{"compound": "K4Y3US8", "space_group": "R-3m", "method": "r2SCAN+rVV10", "U-projected spin moment magnitude from a calculation with spin-orbit coupling [μ_B]": 2.38}
{"compound": "ZnFeI4", "space_group": "I-4", "method": "r2SCAN+U+rVV10", "Fe-projected spin moment magnitude from a calculation with spin-orbit coupling [μ_B]": 3.59}
{"compound": "PaMnLiS4", "space_group": "Imma", "method": "r2SCAN", "Mn-projected spin moment magnitude from a calculation with spin-orbit coupling [μ_B]": 4.30}
{"compound": "AlAuTi2", "space_group": "P4/mmm", "method": "r2SCAN", "Ti-projected spin moment magnitude from a calculation with spin-orbit coupling [μ_B]": 0.77}
{"compound": "Rb2InCrI6", "space_group": "I4/m", "method": "r2SCAN+U+rVV10", "Cr-projected spin moment magnitude from a calculation with spin-orbit coupling [μ_B]": 3.75}
{"compound": "KCeI4", "space_group": "C2/m", "method": "r2SCAN+rVV10", "Ce-projected spin moment magnitude from a calculation with spin-orbit coupling [μ_B]": 1.03}
{"compound": "Cs4CmO4", "space_group": "C2/m", "method": "r2SCAN+rVV10", "magnitude of the Cm spin magnetic moment with spin-orbit coupling [μ_B]": 5.34}
{"compound": "TlCuFeF6", "space_group": "C2", "method": "r2SCAN+U", "Cu-projected spin moment magnitude from a calculation with spin-orbit coupling [μ_B]": 0.80, "Fe-projected spin moment magnitude from a calculation with spin-orbit coupling [μ_B]": 4.04}
{"compound": "Ni4PtIn", "space_group": "F-43m", "method": "r2SCAN", "Ni-projected spin moment magnitude from a calculation with spin-orbit coupling [μ_B]": 0.49, "total spin moment M_spin with spin–orbit coupling (SOC) [μB per formula unit]": 1.85}
{"compound": "Rh3NiTl2F12", "space_group": "R-3m", "method": "r2SCAN+U", "Ni-projected spin moment magnitude from a calculation with spin-orbit coupling [μ_B]": 1.74, "Rh-projected spin moment magnitude from a calculation with spin-orbit coupling [μ_B]": 0.24, "total spin moment M_spin with spin–orbit coupling (SOC) [μB per formula unit]": 0.99}
{"compound": "UCr2Tl2S6", "space_group": "C2/m", "method": "r2SCAN", "Cr-projected spin moment magnitude from a calculation with spin-orbit coupling [μ_B]": 2.83, "U-projected spin moment magnitude from a calculation with spin-orbit coupling [μ_B]": 1.74}
{"compound": "RbCuPuTeSe2", "space_group": "P21/m", "method": "r2SCAN+rVV10", "Pu-projected spin moment magnitude from a calculation with spin-orbit coupling [μ_B]": 4.20, "total spin moment M_spin with spin–orbit coupling (SOC) [μB per formula unit]": 4.06}
{"compound": "AuTl2F8", "space_group": "C2/m", "method": "r2SCAN", "Au-projected spin moment magnitude from a calculation with spin-orbit coupling [μ_B]": 0.55}
{"compound": "V2TaAg2Se6", "space_group": "C2/m", "method": "r2SCAN", "V-projected spin moment magnitude from a calculation with spin-orbit coupling [μ_B]": 2.04}
{"compound": "ZnHgRbF6", "space_group": "C2/m", "method": "r2SCAN", "Hg-projected spin moment magnitude from a calculation with spin-orbit coupling [μ_B]": 0.20}
{"compound": "Hf2Cr4Zn3C3", "space_group": "C2/c", "method": "r2SCAN", "Cr-projected spin moment magnitude from a calculation with spin-orbit coupling [μ_B]": 1.49}